Simulation summary

fluorinated (110) surface of rutile SnO2, with terminal and bridging F at 4.7 and 4.7 nm⁻² respectively, etch step *SnF2 + *O + HF(g) + HF(g) → *SnF2-F + *O-H + HF(g) (HF splitting its H-F bond over SnF2 and O, with a second HF as the proton's relay), at a site with one Sn that starts bonded to O at 2.02, O at 2.02, O at 2.03, O at 2.03, F at 2.08 and F at 2.08 Å, 1.29 nm² cell; r²SCAN+rVV10 (remark: sensitive to the slab's thickness); Sn-F distance at the transition state (a bond that the reaction forms) 2.05 Å; F-H distance at the transition state (a bond that the reaction forms) 1.04 Å; O-H distance at the transition state (a bond that the reaction forms) 1.17 Å; transition-state F-H bond length, shorter of the two bonds broken 1.25 angstrom; transition-state F-H bond length, longer of the two bonds broken 1.31 angstrom; lower limit for the imaginary reaction-coordinate frequency of the activated complex 468 cm^-1